Simulation summary

Task: estimate the r²SCAN+rVV10 result for a vacuum-separated Hf0.5Zr0.5O2 (211) slab containing 5 cation planes and constructed from the antipolar orthorhombic structure (space group Pbca) (indices for lattice parameters 10.0, 5.2 and 5.1 Å, cation planes alternately Hf and Zr, ε_biaxial = +1.5%, pristine surfaces) (remark: not checked against measurements; it may have no barrier to the lower form; only metastable).
Answer: layer-averaged bond length for cation layer 1 (layer 1 at the face with the higher vacuum level) 2.123 Å, layer-averaged bond length for cation layer 2 (layer 1 at the face with the higher vacuum level) 2.150 Å, layer-averaged bond length for cation layer 3 (layer 1 at the face with the higher vacuum level) 2.151 Å, layer-averaged bond length for cation layer 4 (layer 1 at the face with the higher vacuum level) 2.150 Å and layer-averaged bond length for cation layer 5 (layer 1 at the face with the higher vacuum level) 2.123 Å

Q: What does r²SCAN+rVV10 give for a free-standing (110) film of 2 cation layers cut from α-PbO2-type (Pbcn) GeO2 (indexed on a 4.3 × 5.3 × 4.8 Å cell, bare) (remark: not checked against measurements)?
A: The average bond length in cation layer 1 from the surface (averaged over both surfaces) is 1.862 Å.

Task: estimate the r²SCAN+rVV10 result for a vacuum-separated ZrO2 (210) slab containing 8 cation planes and constructed from the antipolar orthorhombic structure (space group Pbca) (Miller indices referred to a 10.1 × 5.3 × 5.1 Å cell, 3 H2O adsorbed per 74 Å² surface cell on each side) (remark: not checked against measurements).
Answer: average bond length in cation layer 1 from the surface (averaged over both surfaces) 2.105 Å, average bond length in cation layer 2 from the surface (averaged over both surfaces) 2.149 Å, average bond length in cation layer 3 from the surface (averaged over both surfaces) 2.147 Å and average bond length in cation layer 4 from the surface (averaged over both surfaces) 2.151 Å